Computed values

indium bismuthide (P4/mmm), at 1 GPa by DFT-PBEsol -> density of electronic states g(E) within roughly 0.2 eV on either side of the Fermi level 0.573 states/eV per atom
Ag5S2Cl (C2/m) by DFT-PBEsol -> V/N 19.2 Å^3/atom
CH4N2S (P21/c), at 2 GPa by vdW-DF-C09 -> average electron effective mass 0.96 m_0
Si2CO6 (C222) by HSE06@PBE -> computed minimum direct energy gap 8.129 eV
Ga6As3P2Sb (Cm) by DFT-PBEsol -> V/N 22.9 Å^3/atom
Ba2CrNbO6 (Fm-3m), -0.8% uniaxial deformation along [111] by DFT-PBEsol (remark: not the ground state) -> magnetization M 0.30 μB per atom
Li7Al3 (C2/m) by DFT-r2SCAN (remark: doubtful) -> density of electronic states g(E) within roughly 0.2 eV on either side of the Fermi level 0.256 states/eV per atom
Ag8In3Sn (R3m), +3% uniaxial strain along [0001], other dimensions held by TASK -> density of electronic states g(E) within roughly 0.4 eV on either side of the Fermi level 0.326 states/eV per atom
In7GaSe4S4 (P3m1), (0001) in-plane biaxial strain of +1.5% by HSE06+D3(BJ) -> computed E_gap 1.12 eV
Re2O2BrCl3 (C2) by BEEF-vdW -> density of electronic states g(E) within roughly 0.2 eV on either side of the Fermi level 0.535 states/eV per atom
KSbTe2 (R3m), on the lattice of RbSbTe2 by PET-OMat-S (machine-learned potential) -> incompressibility 20 GPa
Fe3CoPtNi7 (Pmmm), +1% biaxial strain in the (001) plane by EAM (force field) -> V/N 11.3 Å^3/atom